Formula & Symmetry & Case & Theory & Remark & ΔE_sub [eV] \\
\hline
Sr₃AsClBr₂ & P4/mmm, tetragonal & I_Br center, substituted fraction x = 1/8 & MS0 & doubtful: it includes the strain energy of another functional's geometry & 0.8 \\
Hf3Zr4TaN8 & R-3m & Sc substituting for Zr (site 1 of 2), 1 in 8 & r2SCAN & - & -0.9 \\
K2TlAsCl6 & R3 & Sr substituting for K (site 1 of 2), 1 in 6 & HSE06 & doubtful: it includes the strain energy of another functional's geometry & -0.6 \\
Cu₄CaP₂ & R3̄m, rhombohedral & Pb_Cu center (6-fold site), substituted fraction x = 1/16 & BEEF-vdW & doubtful: it includes the strain energy of another functional's geometry & 2.6 \\
CrZn6 & I4/mmm & In substituting for Zn (site 1 of 2), 1 in 24 & HSE06 & doubtful: it includes the strain energy of another functional's geometry & 0.3 \\
Sn₃InCuAu & P3m1, trigonal & As_Sn center (site 4 of 6), substituted fraction x = 1/18 & HSE06 & - & 0.2 \\
Sc2SeS & P63/mmc & Cl substituting for Se, 1 in 8 & PET-MAD-S 1.6 (machine-learned potential) & - & 0.7 \\
MgCd3Hg2S6 & Cm & Ga substituting for Hg (site 1 of 2), 1 in 6 & r2SCAN+rVV10 & doubtful: it includes the strain energy of another functional's geometry & -0.6 \\
CrB-type YSi & - & Ge_Si center, substituted fraction x = 1/16 & SevenNet-l3i5 (machine-learned potential) & - & -0.1 \\
AuMg₂Sr & Cmcm, orthorhombic & K_Sr center, substituted fraction x = 1/8 & r2SCAN & - & 1.2 \\
Cu₄ScLa & Cmmm, orthorhombic & Co_Cu center, substituted fraction x = 1/16 & N12 & doubtful: it includes the strain energy of another functional's geometry & 0.1 \\
Cu₃AsTe₄ & Pmn2₁, orthorhombic & Al_As center, substituted fraction x = 1/4 & HSE06 & - & -1.3 \\
Zn3Ta2O8 & C2/c & Ge substituting for Zn (site 1 of 2), 1 in 6 & r2SCAN+D3(BJ) & - & 2.2 \\
Ti2Ni-type PtHf₂ & - & Sc_Hf center (14-fold site), substituted fraction x = 1/16 & HSE06 & doubtful: it includes the strain energy of another functional's geometry & -0.3 \\
Sc8C3Se3O & R-3m & P substituting for C, 1 in 6 & LDA & doubtful: it includes the strain energy of another functional's geometry & -1.0 \\
ZnCa₂SrO₄ & Cmcm, orthorhombic & Hg_Zn center, substituted fraction x = 1/4 & PET-MAD-S 1.6 (machine-learned potential) & - & 3.4 \\
ZnTa₃C₂ & P6₃/mmc, hexagonal & B_C center, substituted fraction x = 1/16 & PBEsol & - & 0.2 \\
InZr₃C & Cmcm, orthorhombic & Ga_In center, substituted fraction x = 1/6 & r2SCAN-L & doubtful: it includes the strain energy of another functional's geometry & -0.4 \\
In2Si2O7 & C2/m & Au substituting for In, 1 in 6 & HSE06 & doubtful: two programs disagree under PBEsol & 6.1 \\
TaTe₄ & C2/c, monoclinic & Sc_Ta center, substituted fraction x = 1/6 & HSE06 & doubtful & -2.1 \\
Ni₆Ti₅Mg & C2/m, monoclinic & Ag_Ti center (site 2 of 3), substituted fraction x = 1/10 & r2SCAN & - & 0.5 \\
VCaNaO₄ & Cmcm, orthorhombic & Zr_V center, substituted fraction x = 1/4 & HSE06 & doubtful: it includes the strain energy of another functional's geometry & 2.4 \\
RuNa₄H₆ & R3̄c, rhombohedral & Fe_Ru center, substituted fraction x = 1/4 & OFR2 & doubtful: it includes the strain energy of another functional's geometry & 0.8 \\
Ti₃Si₅C₈ & Cm, monoclinic & Al_Si center (site 5 of 5), substituted fraction x = 1/10 & WC & doubtful: it includes the strain energy of another functional's geometry & 1.4 \\
W₃B₂ & P4/mbm, tetragonal & C_B center, substituted fraction x = 1/12 & PBEsol & - & 2.2 \\
Co₃ZrB₂ & R3̄m, rhombohedral & Ti_Zr center (site 1 of 2), substituted fraction x = 1/6 & r2SCAN+rVV10+SOC & - & 0.2 \\
Sc6SiSe3S2 & C2/m & Bi substituting for Sc (site 2 of 2), 1 in 18 & PBEsol & - & 4.4 \\
Al₅W & P6₃22, hexagonal & Re_Al center (site 3 of 3), substituted fraction x = 1/30 & PBEsol & - & 0.7 \\
Bi₃SbSe₃Te₃ & Cm, monoclinic & As_Bi center (site 1 of 3), substituted fraction x = 1/12 & SevenNet-0+D3(BJ) (machine-learned potential) & - & 0.7 \\
Ag₈As & I4/mmm, tetragonal & Zn_Ag center (next to 11 Ag and 1 As), substituted fraction x = 1/24 & PET-OMat-S (machine-learned potential) & - & -0.1 \\
GaInLa₂ & P4/mmm, tetragonal & Sn_Ga center, substituted fraction x = 1/8 & r2SCAN & - & -0.2 \\
InCu₄Ca & F4̄3m, cubic & Sr_Ca center, substituted fraction x = 1/4 & r2SCAN+SOC & - & 0.7 \\